Compound; Symmetry; System; Method; Remark; Relative decrease in lattice thermal conductivity κL at 300 K [%]
4H-SiC; P63mc; Ru on C's site, 4H polytype, quasi-cubic (k) C site, neutral, 1e20 defects/cm³, averaged over directions; HSE06 (partly with r2SCAN force constants) + T-matrix and Boltzmann transport; "the same calculation in r2SCAN missed its lab check; from a small supercell, whose images affect the defect strongly; rough, as it relaxed to another structure than r2SCAN's; that move may be an artifact of one k-point"; 70